Calculated properties

Within r²SCAN molecular dynamics, the recoil ejection of Cu from the surface of bare Cu(100) (kick along the outward normal to the Cu atom, which has 8 Cu-Cu bonds to the surface and is outermost, 1.01 nm² cell at 0 K, one trajectory after a recoil of 5.133 eV) (remark: may be off, as the trajectory didn't conserve energy well) is found to have a maximum restoring force on the Cu atom of 1.76 eV/Å, a copper height increase Δh at peak force of 1.19 angstrom, an angle between the flight direction and the surface normal as the Cu comes clear of 6 °, a lateral translational energy of Cu upon detachment from the surface of 0.01 eV, a kinetic energy Ek of the slab as the copper atom comes free of the surface of 0.19 eV and a maximum atomic displacement in the slab as the Cu atom clears the surface of 0.22 angstrom.